Computed values

- HfSiC2 in P3m1, trigonal, uniaxial strain ε = +2% along [0001]: r²SCAN CBM effective mass 0.39 m_e
- Cd2Mn2O7 in Fd-3m: GGA-PBE N(E) within ~0.4 eV of EF 0.440 states/eV per atom, degree of spin polarisation around EF 95.63 %, highest spin magnetic moment among all atomic sites 1.897 Bohr magnetons
- Y3LuO6 in R3, rhombohedral: HSE calculated VBM–CBM gap 6.01 eV
- NiFe in Pm-3m, cubic: GGA-PBE N(E) within ~0.2 eV of EF 1.600 states/eV per atom, degree of spin polarisation around EF -80.97 %, highest spin magnetic moment among all atomic sites 2.835 Bohr magnetons [lab value: Fe0.5Ni0.5 (alloy, Fm-3m): ordered moment 2.54 μB (single crystal, for Fe, 300 K, disordered, neutron scattering)]
- PdHfO3 in R-3, +1% uniaxial strain along [0001]: GGA-PBE avg. transverse strain εT -0.281 %
- SnPt2S2Te3Se, nanosheet, ε = +2.4% along the shortest lattice translation, zero transverse strain: GGA-PBEsol hole eff. mass (directional harmonic avg.) 0.851 m_e, strain energy Es 4.675 meV per atom, 2D uniaxial stress σ (positive in tension) 1.570 N/m
- Ta2Nb4C3 in P-3m1, trigonal, uniaxial strain ε = +0.75% along [1-100]: GGA-PBE mean atomic volume 14.1 Å3/atom
- TiWAl6 in P4/mmm, tetragonal: GGA-PBE N(E) within ~0.2 eV of EF 0.351 states/eV per atom, Voigt–Reuss–Hill shear modulus 91.95 GPa, Hill-averaged Young's modulus 221.2 GPa, elastic stiffness c11 207.7 GPa, elastic stiffness c12 114.4 GPa, elastic stiffness c13 52.64 GPa